1. a free-standing (111) film of 2 cation layers cut from polar orthorhombic (Pca21) ZrO2, polar axis c, with 4 H2O taken up on each face per 46 Å² cell: r2SCAN+rVV10 (remark: not checked against measurements) energy of the crystal that it was cut from relative to the bulk monoclinic (P21/c) phase 34.8 meV per cation
2. freestanding HfO2 membrane with (011) faces and 8 cation layers, derived from the polar oIII polymorph (Pca2_1), c as the polar axis, uptake of 3 H2O per surface in a 37 Å² cell: PBEsol on r2SCAN+rVV10 geometries (remark: not checked against measurements) energy of the crystal that it was cut from relative to the bulk monoclinic (P21/c) phase 60.0 meV per cation
3. freestanding (201)-oriented antipolar Pbca Hf0.5Zr0.5O2 thin film with a thickness of 3 cation layers, indexed with a = 10.0 Å, b = 5.2 Å, c = 5.1 Å, alternating Hf/Zr layers, no adsorbates: one-shot HSE06 on r2SCAN+rVV10 orbitals and geometries (remark: not checked against measurements) energy of the crystal that it was cut from relative to the bulk monoclinic (P21/c) phase 54.8 meV per cation